gas-phase formation of HfH(CH3O)3 and GeH3OCH3 from Hf(CH3O)4 and GeH4 via ligand exchange by collision-limit rate theory on ωB97M-V//ωB97X-D3(BJ) (remark: not checked against measurements; no saddle was found, and the real rate may be far lower) => common logarithm of an upper bound on the high-pressure-limit reaction probability per collision at 100 °C -17.6, common logarithm of an upper bound on the high-pressure-limit reaction probability per collision at 200 °C -13.3, common logarithm of an upper bound on the high-pressure-limit reaction probability per collision at 300 °C -10.6, common logarithm of an upper bound on the high-pressure-limit reaction probability per collision at 400 °C -8.6
clean monoclinic ZrO2(-111) surface, ligand transfer O* + SiF4 → O-SiF3* + F*, which hands F to a top Zr atom (originally bonded to 6 O), in-plane supercell area: 1.33 nm2 by rev-vdW-DF2//r2SCAN+rVV10 (remark: not checked against measurements; a higher saddle may lie on the way; the saddle covers only a later part of the step) => activation energy from the adsorbed state 0.08 eV, transition state energy with respect to the separated reactants -1.50 eV
t-BaTiO3(001) (space group P4mm) between VN(001) electrodes in short circuit, slab of 16 cation planes, bottom termination TiO2, top termination BaO, rock-salt VN electrodes adopting the film's in-plane lattice constant, abrupt, single-domain by RPBE on r2SCAN+rVV10 geometries (remark: not checked against measurements; carriers spilled into the film in r2SCAN+rVV10, so barriers and fields reflect a pinned band edge, not the interface; such voltages were far off in lab checks, mostly with the wrong sign) => built-in potential at zero displacement field (top minus bottom electron barrier) -0.11 V
Ta2O5 (amorphous, OH surface density 4.7/nm²), etch step HF(g) → F (on 1 Ta) + H (on 1 OH) (HF splitting its H-F bond, starting over Ta and O), lateral cell size: 1.27 nm² by r2SCAN+rVV10 (remark: not checked against measurements; one patch of a glass that a learned potential made; the surface is metastable, as it has a lower form) => activation energy from the adsorbed state 0.49 eV, TS energy relative to isolated reactants -0.56 eV, ΔE‡_rev 0.19 eV
3-atom Mn cluster on the bare InP(110) surface by r2SCAN+rVV10 (remark: this method missed its lab check; reactions weren't searched for, so a lower one may exist) => energy of the surface-bond-breaking configuration relative to the lowest-energy intact configuration -0.79 eV
surface reaction SiBrCl3(a) → SiBrCl2(a) + Cl(a) on the Si termination of HfSi(210) (unit cell axes b < c < a) by harmonic transition-state theory on rev-vdW-DF2 (remark: this method missed its lab check on barriers) => log10 of the rate constant of the forward reaction in s⁻¹ at 200 °C 8.9, log10 of the rate constant of the forward reaction in s⁻¹ at 300 °C 9.5, log10 of the rate constant of the forward reaction in s⁻¹ at 400 °C 10.0, 300 °C reverse rate constant per site at unit coverages, log10(k/s⁻¹) -11.0, log10 of the reaction probability per gas-surface collision at 300 °C -0.9
elemental silicon, complex formed by an interstitial F atom and substitutional Zn (F_i–Zn_Si), net spin moment: 2 μB for charge +1, 1 μB for charge 0 by r2SCAN (remark: the spin is unsure; one charge would lose its carrier to a band) => mass-weighted structural difference ΔQ = (Σ mi ΔR_i²)^½ between charge states +1 and 0 2.77 amu^½ Å, maximum atomic displacement between charge states +1 and 0 0.47 Å
single Ag atom adsorbed at the B step edge (triangular microfacet) of Mg(0001) by r2SCAN+rVV10 (remark: this method missed its lab check on barriers; the adatom is metastable, as it's lower once it enters or rearranges the surface) => terrace migration energy for hopping, upper terrace 0.034 eV, Ea for hopping along the step foot 0.257 eV, descent saddle-point energy for the hop mechanism, relative to the upper-edge adsorption site 0.305 eV, ESB for a descending hop (descent transition state relative to terrace transition state) 0.177 eV, step-edge exchange barrier for downward transport, referenced to the adatom at the upper edge 0.012 eV, Ehrlich–Schwöbel barrier via atomic exchange (saddle-point energy at the step minus that on the terrace) -0.116 eV
diffusion of aluminum in bulk molybdenum by PBEsol (remark: the same calculation in r2SCAN missed its lab check) => substitutional aluminum energy relative to the most stable aluminum state there 0.00 eV, E(Al_Mo + V_Mo pair) − E(most stable Al state there) 2.90 eV
gaseous ZrF4(thf), name: tetrafluoro(tetrahydrofuran)zirconium by binary-encounter-Bethe (BEB) theory on G0W0 levels//ωB97X-D3(BJ) (remark: not checked against measurements) => peak total electron-impact ionisation cross-section 20.1 Å², electron energy at which the ionization cross section peaks 96 eV
monoclinic hafnium(IV) oxide, complex formed by W replacing Hf and Ca replacing Hf (WHf–CaHf), charge -1, spin 1/2, about C1 symmetry, nucleus: Hf with 7 O at 2.03 to 2.33 Å, 3.4 Å from the atom with the most spin by PBEsol on HSE06 geometries (remark: hardly checked against measurements for such a metal; the isotropic part lacks core polarization) => ¹⁷⁷Hf isotropic hyperfine parameter a_iso 6.01 MHz, ¹⁷⁷Hf dipolar HFC A_dip (A∥ = A_iso + 2A_dip) 0.92 MHz
RuSi (Pm-3m), in shear on (110) along [001], other stresses relaxed by r2SCAN => strain energy at 1.4% shear strain 0.6 meV/atom, strain energy at 3.5% shear strain 3.6 meV/atom, strain energy at 7% shear strain 16.0 meV/atom, strain energy at 10.5% shear strain 37.6 meV/atom
alpha-aluminum(III) oxide, Cr replacing Al (CrAl), charge -1, spin 2, about C1 symmetry, nucleus: O with 3 Al at 1.79 to 1.91 Å and 1 Cr at 2.04 Å, 2.04 Å from the atom with the most spin by r2SCAN on HSE06 geometries => CQ(¹⁷O) 2.25 MHz, Voronoi atomic spin population ρ 0.076 electrons
short-circuited TiN(111)/Pca2_1-Hf0.5Zr0.5O2(001)/TiN(111) heterostructure with each electrode terminated by its Ti plane, 8 cation planes thick, ordered alloy, rock-salt TiN strained to fit the film, abrupt single-domain model, polarization counted from cubic fluorite, polarized from bottom to top, with one added H atom between cation planes 2 and 3 from the bottom, one per 79 Å², neutral cell by PBEsol on r2SCAN+rVV10 geometries (remark: not checked against measurements; the defect may be spread over several sites; the film became distorted at an interface) => ΔEf(added H), H2 reference at 0 K, uncorrected 0.67 eV
monolayer In2S2Se in the α-In2Se3 structure with atomic sequence S–In–S–In–Se from bottom to top, polar form with its fourfold metal at the bottom, uniform polarization reversal at fixed lattice, starting from fourfold metal below and sixfold above, s = path length over all atoms by r2SCAN+rVV10 (remark: not checked against measurements) => middle-anion height above the mean metal plane at s = 0.37 Å 0.38 Å, middle-anion height above the mean metal plane at s = 0.74 Å 0.35 Å, middle-anion height above the mean metal plane at s = 1.12 Å 0.29 Å, middle-anion height above the mean metal plane at s = 1.49 Å 0.22 Å, middle-anion height above the mean metal plane at s = 1.87 Å 0.14 Å, middle-anion height above the mean metal plane at s = 2.26 Å 0.05 Å
SiO2 (amorphous, surface OH: 4.1 nm⁻²), band of the symmetric N-C stretch of CH3 bonded to N (mixed with the Si-O stretch of OH bonded to Si; Si-N stretch of N bonded to two C and Si; the lower in wavenumber of 2 such; one mode per cell) at the reacting site after the step O-H* + SiMe2(NMe2)2 → O-SiMe(NMe2)2* + CH4, slab model with a cell area of 1.5 nm² by r2SCAN+rVV10 (remark: one small patch, and a learned potential made the glass; the product may have lower forms) => average length of the stretching bonds 1.471 Å, axial component of the bond's Cartesian interatomic force constant 18.5 eV/Å², weight of the assigned motion in the band 25 %